DFT results

Within SOGGA11, a neutral Zn vacancy (5-fold site) in Ca2Cu4Zn3Al (P-4m2) (30-atom cell) is found to have a density of states within about 0.4 eV of the Fermi level of 0.447 states/eV per atom.
Sb substituting for Pt in CsHPtF6 (C2) (1 in 4) was studied in LDA, where its net spin moment of the cell equals 1 μB and its largest spin moment on one atom equals 0.304 μB.
Zr2Ni2GaSb (#43) was studied in PBEsol, where its calculated widest gap near the Fermi level equals 0.601 eV and its calculated gap between filled and empty levels equals 0.601 eV.
Ba3VO5 (#140) was studied in HSE06, where its lattice constant a equals 7.277 Å and its lattice constant c equals 11.84 Å.